Computed values

ωB97M-V//ωB97X-D3(BJ) gives the gas-phase dissociation Fe(CO)3(py)⁺ → Fe(CO)2(py)⁺ + CO (py: pyridine) (remark: not checked against measurements; far from the other functionals; a ground state's spin is unsure) a ΔE of dissociation at 0 K of 0.91 eV.

HSE06 gives substitutional vanadium on the aluminum site in ordered In₀.₇₅Al₀.₂₅As (P4̄3m) (an ordered alloy, with the pure elements as reservoirs) (remark: a hybrid suits this metal reservoir poorly; not checked against measurements) an energy of defect formation with the Fermi level at the gap centre of 0.45 eV, a ground-state defect charge for EF − EV = Eg/2 of 0.00 e and a charge-state 0 formation energy (EF at the VB maximum) of 0.45 eV.

PBEsol on r2SCAN geometries predicts that substitutional cobalt on the silicon site in TiSi (titanium monosilicide) (Pnma) (remark: not checked against measurements) has a dissolution energy of Co with elemental bulk Co and Si as reference states of 1.26 eV.

RPBE gives Re at the coincidence boundary between Cu (111) and Ru (0001) (one solute atom per 0.72 nm², matched at 13:12 surface cells, rotated by 16.1°, Ru strained by -2.7% and -2.7%) (remark: not checked against measurements; an idealized interface, with no sites tried inside the Ru) a solute binding energy at the most stable site relative to a substitutional site in bulk Cu, negative if bound of -1.11 eV.

r2SCAN+rVV10 gives a C atom (bonded to O and Ru, and to Cu of the surface; one of 2 alike) of intact adsorbed RuCpEt(CO)2 on bare Cu(111) (coverage 1.14 per nm²) a C–O bond length of 1.18 Å, a C–Ru bond length of 1.97 Å, a distance from adsorbate C to the bonded surface Cu atom of 2.00 Å and a z − z(top heavy atom of the adsorbate-free surface) of 2.1 Å.

PBEsol on r2SCAN+rVV10 geometries gives a free-standing (101) film of 6 cation layers cut from tetragonal (P42/nmc) Hf0.5Zr0.5O2 (indexed on a 3.6 × 3.6 × 5.2 Å cell, Hf and Zr in alternate planes, with 2 H2O taken up on each face, doped with 2 Y for Hf and 1 O vacancy per 45 Å² cell, dopants in the middle layers) (remark: not checked against measurements; sensitive to the arrangement of H; its sign can depend on which middle layer the dopants took) a change in vacuum level difference upon doping (initially higher-E_vac face minus initially lower-E_vac face) of 0.23 eV.

PBE0-D3(BJ)//ωB97X-D3(BJ) gives the reactant complex of the gas-phase protolysis Cu(hfac)(cod) + CH3OH → Cu(CH3O)(cod) + Hhfac (singlet; Hhfac: hexafluoroacetylacetone (enol), cod: 1,5-cyclooctadiene, hfac: hexafluoroacetylacetonate) (remark: not checked against measurements) an enthalpy at 298 K with respect to the infinitely separated reactants of -30.7 kJ/mol.

r2SCAN+rVV10 with PBEsol's Born charges and ε∞ gives rutile TiO2 with 1 Dy for Ti and 1 interstitial H in 16 formula units (lowest arrangement found, stress-free, space group P1, the ideal rutile cell's axes a ≤ b, single domain at 0 K and fixed strain) (remark: this method missed its lab check; the rutile cell can't hold a distortion that may lower it; the cell is polar, so this may be a frozen ferroelectric's response; undoped rutile TiO2 comes out much too soft) a lowest principal static dielectric constant of 169, an intermediate principal static relative permittivity of 219 and a maximum principal static relative permittivity of 267.

harmonic transition-state theory on r2SCAN+rVV10//rev-vdW-DF2 predicts that *C₂H₅ → *CH₃ + *CH₂ on the Al-terminated (100) facet of NiAl (remark: the same calculation in rev-vdW-DF2 missed its lab check on barriers) has a log10(k1/s⁻¹), forward step, T = 200 °C of -5.5, a log10(k1/s⁻¹), forward step, T = 300 °C of -2.2, a log10(k1/s⁻¹), forward step, T = 400 °C of 0.1 and a log10 of the reverse reaction rate per site in s⁻¹ at unit coverages and 300 °C of -8.8.

binary-encounter-Bethe (BEB) theory on Hartree-Fock orbitals with an ωB97M-V threshold predicts that gaseous Se(OH)(OiPr) (name: hydroxo(isopropoxo)selenium) (remark: this method missed its lab check) has a total electron-impact ionization cross section at the peak of 14.6 Å².

LAK on r2SCAN+rVV10 geometries predicts that MoS₂ (2H polytype, P63/mmc) containing 3.7×10²⁰ Br atoms per cm³ on 1% of its S lattice sites (bulk layered crystal, periodic array of neutral dopants, at the undoped r2SCAN+rVV10 lattice, site symmetry m, no spin-orbit coupling) (remark: not checked against measurements; another form is close in energy, and other methods may prefer it) has a change in VBM energy due to doping, with the host atom cores as reference of -0.008 eV, an unfolded spectral weight of the valence band maximum of 99 %, a Br character at the top of the valence band of 0.1 %, a VBM exchange splitting ΔEex (minority − majority) of 0.014 eV, an EC(doped) − EC(undoped) with the host cores aligned of -0.018 eV and an unfolded spectral weight of the conduction band minimum of 83 %.

r2SCAN+rVV10 predicts that hexacarbonyl(tert-butylacetylene)dicobalt adsorbed on pristine Ir(111) (coverage 0.63 per nm², intact) (remark: partly dissociated, with a bond stretched by over 18%; at best metastable, as a reacted form is lower in r2SCAN+rVV10) has a deformation energy of the substrate of 1.14 eV, an E(adsorbate in adsorbed geometry) − E(relaxed free adsorbate) of 7.81 eV, an interaction energy of the deformed adsorbate and surface of -14.94 eV and an Ec^nl contribution to E_ads of -1.68 eV.

PBEsol on HSE06 geometries gives Fe on Ga's site next to interstitial N in wurtzite GaN (P63mc) (charge +2, spin 2, about C1 symmetry, nucleus: Fe with 5 N at 1.93 to 2.04 Å, part of the defect and with the most spin) (remark: transition-metal guests' couplings missed their lab check; may be spin-contaminated; the orbital term is left out, and may be large) a ⁵⁷Fe Fermi contact coupling of -5.59 MHz and a ⁵⁷Fe dipolar hyperfine parameter A_dip (A∥ = A_iso + 2A_dip) of 3.01 MHz.

harmonic transition-state theory on rev-vdW-DF2 predicts that the reaction SiH3Cl* → SiH3* + Cl* on Si-terminated IrSi(011) (axes b < a < c) precovered with 4.4 PF3 per nm² (1.57 nm² cell) (remark: this method missed its lab check on clean surfaces' barriers; an adsorbed state may be short-lived; only an estimate, as no saddle converged) has a log10 of the reverse reaction rate per site in s⁻¹ at unit coverages and 300 °C of 2.5.

PW6B95-D3(BJ)//ωB97X-D3(BJ) predicts that the gas-phase abstraction Rh(C2H4)2(acac) + F → Rh(CH3C(O)CHC(CH2)O)(C2H4)2 + HF (acac: acetylacetonate) (remark: the same calculation in ωB97M-V missed its lab check on transition metals' reaction enthalpies) has a ΔH_rxn at 298 K of -170.9 kJ/mol.

ωB97M-V//ωB97X-D3(BJ) predicts that gaseous SiF3(iPr-amd) (name: (N,N'-diisopropylacetamidinato)trifluorosilane) (remark: not checked against measurements) has an ionisation energy (vertical) of 8.57 eV and an AIE of 8.23 eV.